formula  case  functional  remark  result
monolayer boron phosphide on a polar monolayer of CuInP2Se6  2×2 on 1×1 cells, the polar layer strained to fit, the polar layer's dipole towards boron phosphide, which lies on its side with the Cu  rev-vdW-DF2 with spin-orbit coupling  not checked against measurements  valence band offset (boron phosphide's edge minus the polar layer's) 0.072 eV; valence band edge of boron phosphide relative to the vacuum below the polar layer -5.746 eV; conduction band offset (boron phosphide's edge minus the polar layer's) 0.039 eV; conduction band edge of boron phosphide relative to the vacuum below the polar layer -4.892 eV
monolayer HfS2 supported by a polar CuGaP2Se6 monolayer  HfS2(√3×√3)/polar layer(1×1), interlayer twist 30°, polar layer strained to commensurability, its Cu-free face at the interface, its dipole away from the interface  rev-vdW-DF2  not checked against measurements  valence band offset (HfS2's edge minus the polar layer's) -0.704 eV; valence band edge of HfS2 relative to the vacuum below the polar layer -6.123 eV; conduction band offset (HfS2's edge minus the polar layer's) -0.381 eV; conduction band edge of HfS2 relative to the vacuum below the polar layer -4.938 eV